First-principles data

compound; symmetry; system; functional; remark; result
gaseous SnH3(NH2); -; name: amidotrihydridotin; r2SCAN-D4//ωB97X-D3(BJ); "not checked against measurements; the ion is at best metastable"; "adiabatic EA -0.11 eV; VDE (anion) 0.99 eV"
TaF5 adsorbed on bare CoSi2(111), ending in a Si-Co-Si trilayer; -; coverage 0.91 per nm², intact; r2SCAN+rVV10; partly dissociated, with a bond stretched by over 18%; "net Bader charge of the adsorbate -1.00 e; adsorbate-induced work-function shift, Δφ 0.13 eV"
gas-phase reaction MoOF4 + SiH(NH2)3 → MoH(OSi(NH2)3)F4; -; "second reactant: a molecular model of a hydride on nitride; surface modeled: silicon nitride"; ωB97M-V//ωB97X-D3(BJ); "not checked against measurements; another of the model's groups binds in the highest saddle, which may lie too low"; activation enthalpy at 298 K relative to the separated reactants on the singlet surface 65.0 kJ mol⁻¹
α-quartz SiO2; P3_221, #154; Ag_i, μ_tot(q = 0) = 1 μB, μ_tot(q = -1) = 0 μB, q = 0 in a metastable atomic configuration; r2SCAN; one charge is never the lowest (negative U); "offset ΔQ of the potential energy curve minima for charge states 0 and -1 2.32 amu^½ Å; largest atomic displacement between the 0 and -1 charge states 0.17 Å"